| Formula | Symmetry | System | Functional | Remark | Result |
|---|---|---|---|---|---|
| Ir-Co-Ni compound IrCo2Ni | - | (11-20)-oriented film, ca. 8 Å thick, outermost cobalt exchanged for rhodium | r2SCAN | doubtful: this method may have relaxed the cell to another structure than the given one | density of states within about 0.2 eV of the Fermi level 0.861 states/eV per atom; spin polarisation near the Fermi level -49.67 %; largest spin moment on one atom 2.122 μB |
| Sr-Ca-Mg compound Sr2Ca2Mg | I4/mmm, No. 139 | (110) slab, 11.7 Å thick film | r2SCAN | - | density of states within about 0.2 eV of the Fermi level 1.029 states/eV per atom |
| iridium silicide (Ir2Si) | Pnma, No. 62 | (010) slab, 6.0 Å thick film | TM | - | density of states within about 0.2 eV of the Fermi level 0.829 states/eV per atom |
| Ag2GaS3 | Cc | (010) surface, 17.9 Å film | LDA | - | density of states within about 0.2 eV of the Fermi level 0.630 states/eV per atom |
| Zr-Au-In compound Zr3Au2In | P4/mmm, No. 123 | (110) slab, 8.7 Å thick film | HSE06 | - | density of states within about 0.2 eV of the Fermi level 0.798 states/eV per atom |
| magnesium scandium oxide (Mg2Sc6O) | Fm-3m, No. 225 | (111) slab, 15.6 Å thick film | HSE06 | - | density of states within about 0.2 eV of the Fermi level 0.622 states/eV per atom |
| ruthenium aluminum phosphide (Ru2AlP) | Cmcm, No. 63 | - | r²SCAN+rVV10 | - | density of states within about 0.2 eV of the Fermi level 0.315 states/eV per atom |
| gold copper tin antimonide (Au2Cu2SnSb) | I4mm, No. 107 | (100) slab, 8.3 Å thick film | HISS | doubtful | density of states within about 0.2 eV of the Fermi level 0.277 states/eV per atom |
| MgTaGe | P4/nmm | (001) surface, 14.0 Å film | r2SCAN | - | density of states within about 0.2 eV of the Fermi level 0.540 states/eV per atom |
| Hf-Zr-Ni compound Hf2ZrNi | P4/mmm, No. 123 | (110) slab, 4.5 Å thick film | mBEEF | - | density of states within about 0.2 eV of the Fermi level 1.097 states/eV per atom |
| vanadium iron antimonide (VFeSb) | P63/mmc, No. 194 | (11-20) slab, 6.5 Å thick film | PBEsol | doubtful | density of states within about 0.2 eV of the Fermi level 1.307 states/eV per atom; spin polarisation near the Fermi level -31.16 %; largest spin moment on one atom 2.205 μB |
| ordered MgIn0.75Ga0.25 | P4/mmm, No. 123 | (110) slab, 9.1 Å thick film | r2SCAN | - | density of states within about 0.2 eV of the Fermi level 0.416 states/eV per atom |
| strontium aluminum oxide (Sr2AlO4) | I4/mmm, No. 139 | (001) slab, 18.7 Å thick film | rev-vdW-DF2 | - | density of states within about 0.2 eV of the Fermi level 1.078 states/eV per atom |
| Hf-Au compound HfAu5 | Cmmm, No. 65 | - | PBEsol | - | density of states within about 0.2 eV of the Fermi level 0.456 states/eV per atom |
| FeCu2Al4 | R-3m | (0001) surface, 13.2 Å film | WC | - | density of states within about 0.2 eV of the Fermi level 0.412 states/eV per atom; spin polarisation near the Fermi level 34.07 %; largest spin moment on one atom 0.672 μB |
| tantalum tungsten carbide (Ta4WC5) | - | (100)-oriented film, ~14 Å thick ({211} of the parent cubic lattice), outermost Ta replaced by Nb | mBEEF | - | density of states within about 0.2 eV of the Fermi level 0.432 states/eV per atom |
| YAuAgIn | - | (110) film, about 10 Å thick, with Pd for the outermost Ag | vdW-DF-C09 | - | density of states within about 0.2 eV of the Fermi level 0.541 states/eV per atom |
| Ag-Al compound Ag6Al | C2/m, No. 12 | (001) slab, 6.3 Å thick film | PBEsol | - | density of states within about 0.2 eV of the Fermi level 0.296 states/eV per atom |
| Rh-Sn compound Rh3Sn | P63/mmc, No. 194 | (10-10) slab, 9.6 Å thick film | PBEsol | - | density of states within about 0.2 eV of the Fermi level 0.938 states/eV per atom |
| zirconium zinc nitride (Zr3ZnN) | Cmcm, No. 63 | (110) slab, 9.5 Å thick film | HSE06 | - | density of states within about 0.2 eV of the Fermi level 0.608 states/eV per atom |
| Zr2NiAsP | P63/mmc, No. 194 | (11-20) slab, 5.7 Å thick film | HSE06 | - | density of states within about 0.2 eV of the Fermi level 0.420 states/eV per atom |
| europium palladium phosphide (EuPdP) | P63/mmc, No. 194 | (11-20) slab, 4.1 Å thick film | PBEsol | doubtful | density of states within about 0.2 eV of the Fermi level 2.120 states/eV per atom |
| MnAsS4 | C2/m, No. 12 | - | HSEsol | - | density of states within about 0.2 eV of the Fermi level 0.134 states/eV per atom; spin polarisation near the Fermi level -20.55 %; largest spin moment on one atom 3.151 μB |
| ScGeSe | P4/nmm, No. 129 | (100) slab, 9.2 Å thick film | N12 | - | density of states within about 0.2 eV of the Fermi level 0.425 states/eV per atom |
| RhPt | - | (10-11) film, about 9 Å thick ({533} on the underlying cubic axes), with Ni for the outermost Pt | PBEsol | - | density of states within about 0.2 eV of the Fermi level 1.810 states/eV per atom; spin polarisation near the Fermi level -3.01 %; largest spin moment on one atom 0.652 μB |
| Mg-Y-Pd compound MgYPd2 | P4/mmm, No. 123 | (110) slab, 7.1 Å thick film | LDA | - | density of states within about 0.2 eV of the Fermi level 0.515 states/eV per atom |
| scandium cobalt hydride (ScCoH3) | Cmcm, No. 63 | - | PBEsol | - | density of states within about 0.2 eV of the Fermi level 0.234 states/eV per atom; shear modulus (Hill average) 76.91 GPa; Young's modulus (Hill average) 193.0 GPa; Poisson's ratio (Hill average) 0.254; longitudinal speed of sound in a polycrystal 7.016 km/s; transverse speed of sound in a polycrystal 4.027 km/s |
| Ca-Y-Ag-Al compound CaYAgAl | F-43m, No. 216 | - | HSE06 | - | density of states within about 0.2 eV of the Fermi level 0.430 states/eV per atom; mean Fermi velocity 6.760 10⁵ m/s |
| Ti6C2O | P42/mnm, No. 136 | (001) slab, 9.2 Å thick film | PBEsol | - | density of states within about 0.2 eV of the Fermi level 0.847 states/eV per atom |
| gold bismuth sulfide (Au5BiS4) | P-1, No. 2 | (100) slab, 4.0 Å thick film | r2SCAN | - | density of states within about 0.2 eV of the Fermi level 0.344 states/eV per atom |
| CrMn2Si | P4/mmm | (110) surface, 7.9 Å film | TASK | doubtful | density of states within about 0.2 eV of the Fermi level 0.637 states/eV per atom; spin polarisation near the Fermi level -4.16 %; largest spin moment on one atom 3.615 μB |
| yttrium gold silicide (YAuSi) | P-6m2, No. 187 | (11-20) slab, 8.5 Å thick film | r²SCAN+SOC | - | density of states within about 0.2 eV of the Fermi level 0.456 states/eV per atom |